First-principles data

We ran DFT-r2SCAN on one added atom of osmium in HfB2 (space group P6/mmm) (on a B site, having kicked out the B atom) and found that its local magnetic moment on Os is 0 μB, its defect relaxation volume is 31.3 Å³, its minimum Os-B distance is 2.02 Å and its minimum Os-Hf distance is 2.61 Å.